Compound; Symmetry; System; Functional; Remark; Seebeck coefficient at 300 K and a carrier concentration of 1e+18 cm⁻³ [μV/K]; Seebeck coefficient at 300 K and a carrier concentration of 1e+19 cm⁻³ [μV/K]; Seebeck coefficient at 300 K and a carrier concentration of 1e+20 cm⁻³ [μV/K]; Seebeck coefficient at 300 K and a carrier concentration of 1e+21 cm⁻³ [μV/K]
GeSe; R-3m, No. 166; electrons in the conduction band; HSE06+SOC; -; -443; -301; -121; -34
Ge-III; -; holes; r2SCAN+SOC; The undoped crystal's own electrons and holes change the coefficient by 10 μV/K or more up to 10¹⁸ per cm³ at 600 K and up to 10¹⁹ at 900 K, and the second set's often at heavier doping and lower temperature too. Those values hang on the gap, and on giving electrons and holes the same relaxation time. r2SCAN usually makes a gap too narrow. HSE06 gives these bands a gap of 0.93 eV; 534; 337; 156; 51